Computed values

[rev-vdW-DF2] HgCN2 (P21/c), (001) biaxial strain, ε = -1%: computed band gap = 1.8 eV
[r²SCAN] MnZn6Ga6 (C2/m): computed band gap = 0.0 eV
[HISS] Cu4Al3 (Immm): computed band gap = 0.0 eV [measured: Cu4Al3 (monoclinic): band gap = 0 eV (metallic, no gap)]
[HSE06+D3(BJ)] VReSe4 (Cm), at 6 GPa: computed band gap = 0.0 eV
[HSE] Mo3B4 (Immm), with the lattice vectors of Cr3B4: computed band gap = 0.0 eV
[r²SCAN] Pb3ZrHf2O9 (Cm), with the lattice vectors of Pb3ZrTi2O9: computed band gap = 2.9 eV
[vdW-DF-cx] BePb2SnTe4 (P2/m): computed band gap = 0.0 eV
[optPBE-vdW] Mn3Co4Si (I4/mmm): computed band gap = 0.0 eV
[r²SCAN] Mg5Zn (Amm2), +3% biaxial strain in the (100) plane, other dimensions held: computed band gap = 0.0 eV
[HSE] KInAs (C2/m), with the lattice vectors of RbInAs: computed band gap = 0.8 eV
[HSE] C4H12F4O2S2Ge2 (P-1), at p = 4.5 GPa: computed band gap = 5.4 eV
[GW (G₀W₀@r2SCAN)] Ba3In2As2P2 (Cm), (001) biaxial strain, ε = -1.5%: computed band gap = 0.6 eV
[r²SCAN] CaSe (Pm-3m): computed band gap = 1.2 eV [measured: CaSe (NaCl structure, Fm-3m): band gap = 3.85 eV (2 K, indirect, X-Gamma)]
[GGA-PBEsol] Hf2ZrSiC4 (P3m1), P3m1 ordering, 30% unlike pairs: computed band gap = 0.9 eV
[GGA-PBEsol] TaV3Pd4 (Amm2): computed band gap = 0.0 eV
[GGA-PBEsol] RePdO4 (P21/c): computed band gap = 0.0 eV